Simulation summary

a-SiO2 with 4.1 OH/nm², etch step (*O)2SiF(OH) + HF(g) + H2O(g) → (*O)SiF2(OH) + *OH + H2O(g) (HF breaking the Si-O back bond, with H2O as the proton's relay), Si site, starting bonds (Å): F 1.59, O 1.59, O 1.61, O 1.63, cell 1.45 nm²; HSE06-D3(BJ)//r²SCAN+rVV10 (remark: r2SCAN+rVV10 missed its lab check on barriers; one patch of a glass that a learned potential made; one site of one small amorphous model; the reference surface relaxed to a lower form; the surface is metastable, as it has a lower form); E_TS − E_intermediate 0.41 eV; transition-state energy relative to the separated reactants -0.73 eV; reverse barrier from an intermediate 0.39 eV